Simulation summary

| Crystal | System | Theory | Remark | Shortest edge length of the pseudo-cubic unit cell [angstrom] | Middle pseudocubic lattice parameter [angstrom] | max(apc, bpc, cpc) [angstrom] |
|---|---|---|---|---|---|---|
| polar orthorhombic Hf₀.₅Zr₀.₅O₂ with Ce substituting for 6.25% of the cations | epitaxially strained to the (001) plane of the polar phase at +1% biaxial strain, in its own lowest-energy orientation, single Hf₁₅Zr₁₅Ce₂O₆₄ SQS | DFT (LDA) | not checked against measurements | 4.993 | 5.075 | 5.267 |
| Ge-substituted Pbca ZrO₂ (antipolar orthorhombic), Ge/(all cations) = 6.25% | epitaxially strained to the (111) plane of the polar phase at +3% biaxial strain, in its own lowest-energy orientation, single Zr₃₀Ge₂O₆₄ SQS | r2SCAN+rVV10 | not checked against measurements | 5.095 | 5.191 | 5.269 |
| non-polar orthorhombic (Pbcn) HfO2 with Se on 6.25% of the anion sites | relaxed lattice, Hf₃₂O₆₀Se₄ simulation cell | r2SCAN+rVV10 | not checked against measurements | 5.032 | 5.237 | 5.730 |
| HfO₂:Ce (6.25 cat%) in the monoclinic P21/c phase | epitaxially strained to the (001) plane of the polar phase at 0% biaxial strain, in its own lowest-energy orientation, single Hf₃₀Ce₂O₆₄ SQS | DFT-r2SCAN | not checked against measurements | 5.058 | 5.268 | 5.301 |
| 25 cation% Zr-substituted m-phase HfO₂ (P21/c) with sequential dopant filling of contiguous cation layers stacked along the a direction of the polar phase | relaxed lattice, Hf₂₄Zr₈O₆₄ simulation cell | DFT-r2SCAN | - | 5.123 | 5.193 | 5.303 |
| ZrO₂ in the tetragonal P42/nmc structure with Ga replacing 6.25% of the cations, charge-balanced by vacancies on 1.56% of the O sites | epitaxially strained to the (111) plane of the polar phase at 0% biaxial strain, in its own lowest-energy orientation, single Zr₃₀Ga₂O₆₃ SQS | DFT (LDA) | not checked against measurements | 5.022 | 5.033 | 5.123 |
| monoclinic P21/c ZrO₂ with 3.12% cation-site Mg doping and 1.56% of O sites vacant for charge compensation | epitaxially strained to the (111) plane of the polar phase at +1% biaxial strain, in its own lowest-energy orientation, single Zr₃₁MgO₆₃ SQS | DFT-r2SCAN | not checked against measurements; the monoclinic phase is strongly distorted | 4.968 | 5.131 | 5.313 |
| ZrO₂ in the tetragonal P42/nmc structure with Ba replacing 3.12% of the cations, charge-balanced by vacancies on 1.56% of the O sites | epitaxially strained to the (111) plane of the polar phase at 0% biaxial strain, in its own lowest-energy orientation, single Zr₃₁BaO₆₃ SQS | DFT-PBEsol | not checked against measurements | 5.099 | 5.101 | 5.200 |